Simulation summary

Formula	Space group	Case	Theory	Theoretical band gap [eV]
ordered HgSe0.5Te0.5	Pmn21	(110) face, 8.0 Å film	DFT-HSE06	1.88